First-principles data

PBEsol gives tetragonal PtLaGe₃ (I4mm) (+1.5% [001] uniaxial strain) (remark: without LO-TO splitting) a top zone-centre optical mode of 235 cm-1.
r²SCAN gives tetragonal MgNaBN₂ (I-4m2) a cell volume per atom of 14.7 Å3/atom.